Computed values

TaWMo3 [I4mm], Nb substituting for W, 1 in 5 / AM05 (remark: doubtful: it includes the strain energy of another functional's geometry) / substitutional energy -0.25 eV